Simulation summary

Calculations on O-deficient, Gd-doped monoclinic ZrO2 (P21/c), 6.25% of cation sites holding Gd and 1.56% of O sites empty for charge neutrality (clamped to the polar phase's (111) plane at +2% biaxial strain, in its own lowest orientation, one quasi-random Zr30Gd2O63 cell) with DFT-r2SCAN (remark: not checked against measurements; 4f levels left out) yield a calculated band gap (counting any defect levels) of 4.13 eV.
Calculations on tetragonal P42/nmc Hf0.5Zr0.5O2 with Al and W substituting 12.5% and 6.25% of the cations, respectively (stress-free, one quasi-random Hf13Zr13Al4W2O64 cell) with DFT-HSE06 (remark: not checked against measurements; the tetragonal cell is distorted, and is tetragonal only on average) yield a calculated band gap (counting any defect levels) of 4.45 eV.
Calculations on α-PbO2-phase TiO2 with 1 Sc on the Ti sublattice and 1 F on the O sublattice per 16-f.u. supercell (lowest arrangement found, stress-free, space group P1) with HSE06 on r2SCAN+rVV10 geometries (remark: not checked against measurements; the α-PbO2-type cell's phonons weren't tested) yield a calculated band gap of 4.32 eV.
Calculations on zb-AlN:In with In on 33.3% of cation sites (stress-free, one quasi-random Al32In16N48 cell) with DFT-PBEsol (remark: the same calculation in HSE06 missed its lab check) yield a calculated band gap (counting any defect levels) of 1.80 eV.
Calculations on a rutile cell of 8 TiO2 formula units in which silicon replaces 1 of the titanium atoms ((001) film at 0% biaxial strain, space group C2/m) with HSE06 on r2SCAN+rVV10 geometries (remark: not checked against measurements) yield a calculated band gap of 3.43 eV.
With HSE06 on r2SCAN+rVV10 geometries, we obtain for polar orthorhombic (Pca21) Hf0.5Zr0.5O2 with Nd on 12.5% of the cation sites and compensating vacancies on 3.12% of the O sites (stress-free, one quasi-random Hf14Zr14Nd4O62 cell) (remark: not checked against measurements; 4f levels left out) a calculated band gap (counting any defect levels) of 5.23 eV.
With HSE06 on r2SCAN+rVV10 geometries, we obtain for orthorhombic antipolar ZrO2 (space group No. 61, Pbca) containing aluminum on 6.25% of its cation sites and charge-balancing oxygen vacancies on 1.56% of its O sites (clamped to the polar phase's (111) plane at -2% biaxial strain, in its own lowest orientation, one quasi-random Zr30Al2O63 cell) (remark: not checked against measurements) a calculated band gap (counting any defect levels) of 5.33 eV.
With DFT-HSE06, we obtain for wurtzite-structure Al0.75Sc0.25N with 12.5% cation-site occupancy by zirconium and 4.17% charge-compensating metal-site vacancies (stress-free, one quasi-random Al28Sc12Zr6N48 cell) (remark: this method missed its lab check) a calculated band gap (counting any defect levels) of 3.63 eV.